First-principles data

compound; space group; functional; remark; total magnetic moment per atom [μ_B/atom]
Ga4BN5; P-4m2; r²SCAN; -; 0.0
Sr3VO5; P4/ncc; r²SCAN; the magnetic order is undecided; 0.1
Ba2ScRuAsO3; P4/nmm; r2SCAN+rVV10; -; 0.0
NaMg11Hf11TiB48; P6/mmm; GGA-PBEsol; -; 0.0